Calculated properties

Q: What does r2SCAN meta-GGA give for the Mg_Si-C_Si complex in low quartz (silica) (charge -2, atom: C with 4 O at 1.28 to 1.46 Å, part of the defect)?
A: The ground-state q_Bader(C) is 2.25 e.